At the PET-OMAD-S (machine-learned potential) level, orthorhombic V₅B₆ [Cmmm] ((001) plane strained biaxially by +2.4%) shows an atomic volume of 9 Å³ per atom.